Calculated properties

| compound | space group | system | functional | remark | formation energy [eV per atom] |
|---|---|---|---|---|---|
| SiSb4Se7 | #164 | - | optB88-vdW | - | -0.19 |
| Mn2Ga2Si | #164 | ferromagnetically ordered | RPA@PBEsol | doubtful: it includes the strain energy of another functional's geometry | -0.17 |